Simulation summary

Compound, Case, Theory, Remark, Result
"InMe3 adsorbed on Si(100)-(2×1), with one NH2 and one H on each dimer, and every NH2 on the same side of the row", "adsorbed as the whole molecule, 0.85 per square nanometre", r2SCAN+rVV10, not checked against measurements, binding energy to the surface (negative if bound) -0.96 eV
clean ruthenium (0001) surface, "reaction Hf(NMe2)4 → C8H23HfN4* + H* (by C-H scission; Hf(NMe2)4 = tetrakis(dimethylamido)hafnium) at a full inhibitor layer of hexamethyldisilazane (bound by SiMe3(NHSiMe3) → Si2C6H18N* + ½ H2; 1.9 per nm²), 1.57 nm² supercell", optB88-vdW//r2SCAN+rVV10, not checked against measurements; other bonds change too, "transition-state level, with the zero of energy at the separated reactants 0.11 eV; surface reaction barrier starting from the adsorbed state 0.94 eV; transition-state destabilization by the inhibitor (positive if raised), inhibited minus uninhibited surface at their respective best sites 2.84 eV; final-state energy with products adsorbed, relative to reactants at infinite separation -0.68 eV"
clean p(2×2)-reconstructed Ge(100) surface with asymmetric (buckled) dimers after uptake of 12.5 H atoms/nm², "removal of one surface atom as GeH2(g), 1.28 nm² surface cell", HSE06//r2SCAN+rVV10, "not checked against measurements; a rebuilt layer, which a real surface needn't reach; an upper bound", "removal energy at the easiest site found, with any ligands taken from the surface 1.99 eV"
"ZrO2 (polar orthorhombic, No. 29) doped with Al and Nb on 12.5% and 12.5% of the cation sites respectively", "fully relaxed Zr24Al4Nb4O64 supercell, one special quasi-random structure", r2SCAN+rVV10, -, "effective coordination number of O 3.0; d_mean(O), bond length 2.077 angstrom"
a-Al2O3 with a surface OH coverage of 7.2 per nm², "reaction O-H* + acetone → O-(acetone·H)*, 1.11 nm² supercell, gas pressure 10 Pa", transition-state theory on r2SCAN+rVV10, "this method missed its lab check on sticking probabilities; includes a surface proton's move; one patch of a glass that a learned potential made; the product can fall back, so it assumes a further step that takes 1 s; the slab has a lower form; with estimated vibrations", "common logarithm of the net per-site reaction rate in s⁻¹ at 150 °C, competition from other reactions ignored -16.4; common logarithm of the net per-site reaction rate in s⁻¹ at 250 °C, competition from other reactions ignored -16.1; common logarithm of the net per-site reaction rate in s⁻¹ at 350 °C, competition from other reactions ignored -16.0; common logarithm of the net per-site reaction rate in s⁻¹ at 450 °C, competition from other reactions ignored -15.9"
the gas-phase reaction Sn(NEtMe)4 → SnH(NEtMe)3 + MeN=CHMe, -, r2SCAN-D4//PBE0-D3(BJ), not checked against measurements, "H_TS − H_reactants at 298 K, single step 192.7 kJ mol⁻¹"
amorphous InGaZnO4 (cooled at 270 K/ps), "Zn atom (bonded to 4 O; 3.89 Å from the defect) at an O vacancy holding two H (charge 0; as two H on metals; the missing O was bonded to 1 In, 1 Ga and 2 Zn; nearest metals Ga at 1.8 Å, Zn at 2.0 Å, In at 2.2 Å, Zn at 2.3 Å and In at 3.6 Å)", HSE06 on r2SCAN geometries, such values missed their lab check; a learned potential made the glass, C_Q (e²qQ/h) of ⁶⁷Zn 24.7 MHz
clean copper (111) surface, "RuO4 adsorbed on a full inhibitor layer of acetylacetone (enol) (bound by Hacac → C5H7O2* + ½ H2; 2.7 per nm²), 1.48 nm² supercell", transition-state theory on r2SCAN+rVV10, "not checked against measurements; the inhibitors move aside, over an unknown barrier; with estimated vibrations", "molecular desorption activation energy from the local Arrhenius slope at 250 °C 4.04 eV; log10 of the attempt frequency for molecular desorption in s⁻¹ at 250 °C 17.0; lg(k_des/s⁻¹), molecular desorption, T = 150 °C -31.1; lg(k_des/s⁻¹), molecular desorption, T = 250 °C -21.9; lg(k_des/s⁻¹), molecular desorption, T = 350 °C -15.7"
CoSi(100) slab with one Ti atom substituted at the Co site 0.1 Å below its Co/Si-terminated surface, -, RPBE on rescaled rev-vdW-DF2 geometries, the same calculation in rev-vdW-DF2 missed its lab check on pure metals, segregation energy ΔE_seg referenced to a like site 4.3 Å beneath the surface (negative values favour this site) -1.01 eV
O3/Ir(211), -, r2SCAN+rVV10//rev-vdW-DF2, "the same calculation in rev-vdW-DF2 missed its lab check; a stray imaginary mode, so a lower structure may lie near; some starts fell apart, so it may be short-lived", ΔE_ads (negative for stable adsorption) -3.92 eV; formation energy ΔE_f with respect to gaseous H2O and H2 5.34 eV
lone V atom on substrate-free pristine single-layer graphene, -, r2SCAN+rVV10, not checked against measurements; assumes that the spin changes freely, penetration barrier through the sheet from the landing site 6.71 eV
"P21/c Hf0.5Zr0.5O2 with 18.8% of the cations replaced by Nd, charge-balanced by O vacancies at 4.69% site concentration", "fully relaxed Hf13Zr13Nd6O61 supercell, one special quasi-random structure", r2SCAN+rVV10, not checked against measurements; a more distorted form of the stress-free monoclinic phase is lower, "B_VRH 169 GPa; isotropic aggregate shear modulus, (G_V + G_R)/2 76 GPa"
"P21/c ZrO2 with 6.25% of the cations replaced by Ba, charge-balanced by O vacancies at 3.12% site concentration", "fully relaxed Zr30Ba2O62 supercell, one special quasi-random structure", r²SCAN, not checked against measurements, pseudocubic short-axis length 5.138 angstrom; intermediate edge length of the pseudocubic cell 5.294 angstrom; maximum pseudocubic lattice parameter 5.334 angstrom
reaction FeH(CO)2(g) → FeH(CO)(g) + CO(g), -, B2GP-PLYP-D3(BJ)//ωB97X-D3(BJ), not checked against measurements; a ground state's spin is unsure; spin-contaminated, 0 K bond dissociation energy 0.36 eV
"freestanding ZrO2 membrane with (001) faces and 6 cation layers, derived from the tetragonal P42/nmc polymorph", "1 adsorbed H2O per face per 26 Å² surface unit cell, indices based on a 3.6 × 3.6 × 5.2 Å unit cell", HSE06 on r2SCAN+rVV10 geometries, "not checked against measurements; the film left that phase as it relaxed, and what it became depends on the search; sensitive to the arrangement of H", abs(E_vac(top face) − E_vac(bottom face)) 0.00 eV
co-substituted antipolar Pbca-Hf0.5Zr0.5O2 with Gd at a cation fraction of 3.12% and F at an anion fraction of 1.56%, "fully relaxed Zr16Hf15GdO63F supercell, one special quasi-random structure", r²SCAN, not checked against measurements, pseudocubic short-axis length 5.039 angstrom; intermediate edge length of the pseudocubic cell 5.097 angstrom; maximum pseudocubic lattice parameter 5.260 angstrom
stack of pseudomorphic Ge on Si(001), interface ID: 1, HSE06, this method missed its lab check, valence band offset (VBM of Ge less that of Si) 0.96 eV
wurtzite AlN with Zr on 18.8% of the cation sites and compensating vacancies on 6.25% of the cation sites, "stress-free, one quasi-random Al36Zr9N48 cell, single domain", PBEsol, not checked against measurements, elastic stiffness constant C11 282 GPa; elastic stiffness constant C12 126 GPa; elastic stiffness constant C13 113 GPa; elastic stiffness constant C33 230 GPa; elastic stiffness constant C44 87 GPa
"Mo(110), with half a layer of O in threefold hollows (2×1)", "O atom (in C5HF6O2; bonded to C, and to 3 Mo of the surface; one of 2 alike) of reacted hexafluoroacetylacetone (enol) (split into C5HF6O2 (on Mo) and H (on O)), coverage 0.89 per nm²", r2SCAN ΔSCF on r2SCAN+rVV10 geometries, not checked against measurements; other products may be lower, "core-level O 1s binding-energy shift (relative to O bonded to C in gaseous Hhfac, after adding the adsorbate-free surface's work function) -1.73 eV; initial-state part of the O 1s shift (relative to O bonded to C in gaseous Hhfac, after adding the adsorbate-free surface's work function) 1.46 eV; final-state (screening) part of the O 1s shift (relative to O bonded to C in gaseous Hhfac, after adding the adsorbate-free surface's work function) -3.19 eV"
interstitial carbon impurity just beneath the (100) face of palladium, "1.6 carbon atoms per nm², in the most stable of the sites lying up to 2.15 Å under the surface", r2SCAN+rVV10 on rescaled rev-vdW-DF2 geometries, the same calculation in rev-vdW-DF2 missed its lab check on pure metals, "absorption energy (μ_C = E(CH4) − 2 E(H2), gas-phase references, exothermic negative) 1.42 eV; energy with respect to surface-adsorbed C 0.58 eV"
amorphous SiO2 with 4.1 OH per nm², "reaction O-H* + HfCp(NMe2)3 → O-Hf(C5H5)(NMe2)2* + HNMe2 (HfCp(NMe2)3 = (cyclopentadienyl)tris(dimethylamido)hafnium) at a full inhibitor layer of benzotriazole (bound by benzotriazole + OH* → C6H4N3* + H2O; 2.1 per nm²), 1.45 nm² cell, gas at 10 Pa", transition-state theory on HSE06-D3(BJ)//r2SCAN+rVV10, "not checked against measurements; from a constrained structure, not a true saddle; one patch of a glass that a learned potential made; the slab has a lower form; the top may be a constrained point on the way into the layer; with estimated vibrations", "common logarithm of the net per-site reaction rate in s⁻¹ at 150 °C, competition from other reactions ignored 3.0; common logarithm of the net per-site reaction rate in s⁻¹ at 250 °C, competition from other reactions ignored 1.8; common logarithm of the net per-site reaction rate in s⁻¹ at 350 °C, competition from other reactions ignored 1.0"
β-silicon nitride, "substitutional Fe impurity at the Si site, charge -1, spin 5/2, about Cs symmetry, nucleus: Si with 4 N at 1.68 to 1.74 Å, 3.07 Å from the atom with the most spin", HSE06, the isotropic part lacks core polarization, ²⁹Si principal hyperfine coupling constant (smallest in magnitude) -0.55 MHz; ²⁹Si principal hyperfine coupling constant (intermediate in magnitude) -0.79 MHz; ²⁹Si A-tensor eigenvalue of greatest magnitude -2.18 MHz
gallium nitride (GaN), "substitutional Ge impurity at the N site, charge +2, spin 3/2, about C3v symmetry, nucleus: N with 4 Ga at 1.90 to 1.97 Å, 3.2 Å from the atom with the most spin, mean of 3 alike", HSE06, -, site-projected net spin of p character (PAW sphere) 0.061 electrons
amorphous InGaO_x (In/Ga = 3/1), "O atom (of a hydroxyl; neighbours In at 2.21 Å (which has 6 O), In at 2.25 Å (6 O), In at 2.41 Å (7 O); H at 0.973 Å; 0.97 Å from the defect) at interstitial H (charge +1; as a hydroxyl; nearest metals In at 2.7 Å, In at 2.8 Å, In at 2.8 Å, Ga at 3.0 Å and In at 3.2 Å), broadening of 1 eV, energy axis shifted so the ZnO peak matches experiment", LAK with a full core hole on r2SCAN geometries, such values missed their lab check; a learned potential made the glass; includes a lasting rearrangement of the glass, O K-edge absorption onset at a cross section of 0.25 Mb 533.55 eV; center of gravity of the O K-edge absorption from 528 to 548 eV 538.96 eV; energy position of peak 1 of 2 in the O K-edge X-ray absorption near-edge structure 535.6 eV; O K-edge absorption peak energy (2nd of 2 peaks) 541.7 eV